Computed values

| crystal | symmetry | case | theory | remark | result |
|---|---|---|---|---|---|
| Rb3HCl2 | - | (11-20)-oriented film, film thickness ~9 Å, {110}-oriented with respect to the parent cubic axes | HSEsol | - | theoretical lowest direct band-gap energy E_dir 3.638 eV |
| LaOs2Cu2C | P4/mmm | - | MS1 | - | electronic DOS in a window of about ±0.4 eV centered on the Fermi energy 0.691 states/eV per atom |
| RhNiAl2 | Fm-3m | (110) facet, slab thickness = 12.4 Å | r²SCAN | - | theoretical bandgap 0.00 eV |
| anti-ThCr2Si2-type La2BiO2 | - | point defect Pd_Bi, 1 out of 5 | r²SCAN | - | lattice parameter a 4.091 Å; c-axis length 14.09 Å; mean distance between the dopant and its 20 nearest neighbours 4.017 Å; relative change in volume per atom -0.298 % |
| Mg2Ga2S2Se3 | P-3m1 | - | rVV10 | - | m_e* 0.11 m_0 |
| GaInAs2 | Pmc21 | - | LDA | doubtful: it includes the strain energy of another functional's geometry | enthalpy of formation -0.23 eV per atom |
| CoPt4Ni4 | I4/mmm | - | GGA-PBEsol | - | volume 12.7 Å3/atom |
| Ti10Ge3Si3 | Amm2 | point defect As_Si (site 2 of 2), 1 out of 6 | HSE | doubtful: it includes the strain energy of another functional's geometry | energy of substitution -0.56 eV |